Simulation summary

With r2SCAN, we obtain for As substituting for Si at the Σ13 (510)[001] symmetric tilt grain boundary in diamond-cubic Si (substituting on the most compressed Si site, charge +1, one solute atom per 1.51 nm²) (remark: not checked against measurements; no finite-size charge correction) a segregation energy from substitutional solution in bulk silicon (negative when the solute is bound) of -0.11 eV.